DFT results

With SevenNet-l3i5 (machine-learned potential), we obtain for HfV₂N₃ in P-3m1, trigonal a formation energy of -1.3 eV per atom.

With SevenNet-0 (machine-learned potential), we obtain for In2AlP3 in P3m1 a formation energy of -0.3 eV per atom.